First-principles data

Compound  Symmetry  Case  Method  Result
L12 Pd3Y  -  (111) face  the study of adsorption in HSE06 (starting from r²SCAN's structures)  adsorption energy of O by HSE06 0.74 eV
Hf6BaCsN9  P312  -  DFT-r2SCAN  bulk modulus 145 GPa
SF8  R-3  -  r²SCAN+rVV10  volume 13 Å³ per atom
chalcopyrite ZnSnAs2  I-42d  -  r²SCAN+rVV10  net magnetic moment 0.0 μB per atom